{"formula": "(001)-oriented polar orthorhombic Hf0.5Zr0.5O2 (space group Pca2_1) between short-circuited titanium-terminated TiN(111) electrodes", "case": "8 cation planes thick, ordered alloy, rock-salt TiN strained to fit the film, abrupt single-domain model, polarization counted from cubic fluorite, with 1 O removed for each outermost cation at its top interface, polarized away from the top interface", "xc": "RPBE on r2SCAN+rVV10 geometries", "remark": "not checked against measurements; the film became distorted at an interface; the reference film became distorted at an interface", "shift of the top interface's electron barrier from the stoichiometric interface's [eV]": 0.18}
{"formula": "short-circuited Mo(110)/Pca2_1-ZrO2(001)/Mo(110) heterostructure", "case": "8 cation planes thick, bcc Mo strained to fit the film, abrupt single-domain model, polarization counted from cubic fluorite, with 1/2 N added for each outermost cation at its top interface, polarized toward the top interface", "xc": "TASK on r2SCAN+rVV10 geometries", "remark": "not checked against measurements", "shift of the top interface's electron barrier from the stoichiometric interface's [eV]": -0.64}
{"formula": "a shorted capacitor of tetragonal (P4mm) BaTiO3 (001) between Pt(001) electrodes", "case": "17 cation planes thick, ending in BaO, fcc Pt strained to fit the film, abrupt single-domain model, with Pb in place of all the outermost cations at its top interface, polarized away from the top interface", "xc": "LDA on r2SCAN+rVV10 geometries", "remark": "not checked against measurements", "shift of the top interface's electron barrier from the stoichiometric interface's [eV]": 0.21}
{"formula": "a shorted capacitor of polar (Pca21) Hf0.5Zr0.5O2 (001) between Si-ended CoSi2(001) electrodes", "case": "8 cation planes thick, ordered alloy, fluorite-type CoSi2 strained to fit the film, abrupt single-domain model, polarization counted from cubic fluorite, with 1/2 O removed and 1/2 F added for each outermost cation at its top interface, polarized toward the top interface", "xc": "RPBE on r2SCAN+rVV10 geometries", "remark": "not checked against measurements; the electrode is strained by up to 5.1%", "shift of the top interface's electron barrier from the stoichiometric interface's [eV]": 0.32}
{"formula": "a shorted capacitor of polar (Pca21) ZrO2 (001) between W(110) electrodes", "case": "8 cation planes thick, bcc W strained to fit the film, abrupt single-domain model, polarization counted from cubic fluorite, with 1/2 O removed and 1/2 F added for each outermost cation at its top interface, polarized away from the top interface", "xc": "PBEsol on r2SCAN+rVV10 geometries", "remark": "not checked against measurements", "shift of the top interface's electron barrier from the stoichiometric interface's [eV]": -0.17}
{"formula": "a shorted capacitor of polar (Pca21) HfO2 (001) between W(110) electrodes", "case": "8 cation planes thick, bcc W strained to fit the film, abrupt single-domain model, polarization counted from cubic fluorite, with 1/2 O added and 1/2 H added for each outermost cation at its top interface, polarized away from the top interface", "xc": "LDA on r2SCAN+rVV10 geometries", "remark": "not checked against measurements", "shift of the top interface's electron barrier from the stoichiometric interface's [eV]": 0.15}
{"formula": "w-Al0.67Sc0.33N(0001) capacitor (Pt(111) electrodes, shorted, V = 0)", "case": "8 cation planes thick, ordered alloy with zigzag chains of the rarer cation, fcc Pt strained to fit the film, single domain, with 1/3 O added for each outermost cation at its top interface, polarized away from the top interface", "xc": "r2SCAN+rVV10", "remark": "not checked against measurements; an interface reacted", "shift of the top interface's electron barrier from the stoichiometric interface's [eV]": -0.36}
{"formula": "short-circuited RuAl(110)/Hf0.5Zr0.5O2(001)/RuAl(110) capacitor with a ferroelectric Pca2_1 film", "case": "8 cation planes thick, ordered alloy, CsCl-type RuAl strained to fit the film, abrupt single-domain model, polarization counted from cubic fluorite, with 1/2 O removed and 1/2 F added for each outermost cation at its top interface, polarized away from the top interface", "xc": "LDA on r2SCAN+rVV10 geometries", "remark": "not checked against measurements", "shift of the top interface's electron barrier from the stoichiometric interface's [eV]": -0.10}
{"formula": "a shorted capacitor of polar (Pca21) Hf0.5Zr0.5O2 (001) between O-ended RuO2(100) electrodes", "case": "8 cation planes thick, ordered alloy, rutile RuO2 strained to fit the film, abrupt single-domain model, polarization counted from cubic fluorite, with 1/2 O removed for each outermost cation at its top interface, polarized away from the top interface", "xc": "PBEsol on r2SCAN+rVV10 geometries", "remark": "not checked against measurements; sensitive to spin; sensitive to spin in the reference capacitor; the reference film became distorted at an interface", "shift of the top interface's electron barrier from the stoichiometric interface's [eV]": -1.39}
{"formula": "a shorted capacitor of polar (Pca21) Hf0.5Zr0.5O2 (111) between Ru(0001) electrodes", "case": "6 cation planes thick, ordered alloy, hcp Ru strained to fit the film, abrupt single-domain model, polarization counted from cubic fluorite, with Hf in place of all the outermost cations at its top interface, polarized toward the top interface", "xc": "LDA on r2SCAN+rVV10 geometries", "remark": "not checked against measurements", "shift of the top interface's electron barrier from the stoichiometric interface's [eV]": -0.10}
{"formula": "a shorted capacitor of polar (Pca21) Hf0.5Zr0.5O2 (111) between Pt(111) electrodes", "case": "6 cation planes thick, ordered alloy, fcc Pt strained to fit the film, abrupt single-domain model, polarization counted from cubic fluorite, with 1/2 O added and 1/2 H added for each outermost cation at its top interface, polarized away from the top interface", "xc": "r2SCAN+rVV10", "remark": "not checked against measurements; an electrode reconstructed; an electrode reconstructed in the reference capacitor", "shift of the top interface's electron barrier from the stoichiometric interface's [eV]": 0.53}
{"formula": "short-circuited Ru(0001)/Pca2_1-ZrO2(111)/Ru(0001) heterostructure", "case": "6 cation planes thick, hcp Ru strained to fit the film, abrupt single-domain model, polarization counted from cubic fluorite, with 1/2 O added and 1/2 H added for each outermost cation at its top interface, polarized toward the top interface", "xc": "r2SCAN+rVV10", "remark": "not checked against measurements", "shift of the top interface's electron barrier from the stoichiometric interface's [eV]": 0.46}
{"formula": "(001)-oriented polar orthorhombic HfO2 (space group Pca2_1) between short-circuited titanium-terminated TiN(111) electrodes", "case": "8 cation planes thick, rock-salt TiN strained to fit the film, abrupt single-domain model, polarization counted from cubic fluorite, with 1/2 O removed for each outermost cation at its top interface, polarized away from the top interface", "xc": "r2SCAN+rVV10", "remark": "not checked against measurements", "shift of the top interface's electron barrier from the stoichiometric interface's [eV]": 0.11}
{"formula": "Ru(0001)/w-Al0.67Sc0.33N(0001)/Ru(0001) junction in short circuit", "case": "8 cation planes thick, ordered alloy with zigzag chains of the rarer cation, hcp Ru strained to fit the film, abrupt single-domain model, with 2/3 N added for each outermost cation at its top interface, polarized away from the top interface", "xc": "TASK on r2SCAN+rVV10 geometries", "remark": "not checked against measurements", "shift of the top interface's electron barrier from the stoichiometric interface's [eV]": 1.09}
{"formula": "(001)-oriented polar orthorhombic Hf0.5Zr0.5O2 (space group Pca2_1) between short-circuited tantalum-terminated TaN(111) electrodes", "case": "8 cation planes thick, ordered alloy, rock-salt TaN strained to fit the film, abrupt single-domain model, polarization counted from cubic fluorite, with 1/2 O removed and 1/2 N added for each outermost cation at its top interface, polarized toward the top interface", "xc": "LDA on r2SCAN+rVV10 geometries", "remark": "not checked against measurements; an electrode reconstructed; a band edge is near the Fermi level in r2SCAN+rVV10, so carriers may spill into the film; electrons in the film probably pin an interface's barrier; an electrode reconstructed in the reference capacitor", "shift of the top interface's electron barrier from the stoichiometric interface's [eV]": -1.37}
{"formula": "a shorted capacitor of wurtzite AlN (0001) between Pt(111) electrodes", "case": "8 cation planes thick, fcc Pt strained to fit the film, single domain, with 1/3 O added for each outermost cation at its top interface, polarized away from the top interface", "xc": "PBEsol on r2SCAN+rVV10 geometries", "remark": "not checked against measurements; an electrode reconstructed; an interface reacted; an electrode reconstructed in the reference capacitor", "shift of the top interface's electron barrier from the stoichiometric interface's [eV]": -0.15}
{"formula": "short-circuited W(110)/Pca2_1-Hf0.5Zr0.5O2(001)/W(110) heterostructure", "case": "8 cation layers, ordered alloy, bcc W lattice-matched to the film, abrupt monodomain, P measured from cubic fluorite, top interface fully Nb-substituted in its outermost cation plane plus an extra 1/2 O per outermost cation, polarization directed away from the top interface", "xc": "LDA on r2SCAN+rVV10 geometries", "remark": "not checked against measurements", "shift of the top interface's electron barrier from the stoichiometric interface's [eV]": 0.18}